According to DD-RSH-CAM + a hydrogenic model with r2SCAN's band mass, an interstitial Cu atom (Cu_i) in MgZn3Se4 (space group P-43m, #215) (ordered phase of the alloy) (remark: a lower state may be missing; less sure for a partly filled d or f shell; this method missed its lab check) has a charge-state transition level (+1/0) referenced to the VBM of 3.34 eV and a donor ionization energy (+1/0) of 0.03 eV.
According to rev-vdW-DF2, the reaction AlH(CH3)2* → AlH(CH3)* + CH3* on Al/Rh-terminated RhAl(110) precovered with 11.9 F per nm² (1.01 nm² cell) (remark: this method missed its lab check on clean surfaces' barriers; the layer has a lower arrangement that the search missed; the surface itself rearranges; may include a further rebuilding of the surface) has a transition-state energy relative to the gas-phase reactant of -2.88 eV.